Simulation summary

With rev-vdW-DF2, we obtain for Rh(211): cyclo[CH2CH2CH2CH2CH]* → cyclo[CH2CH2CH2CHCH]* + H* (remark: this method missed its lab check) a forward activation barrier from the adsorbed reactant of 0.05 eV.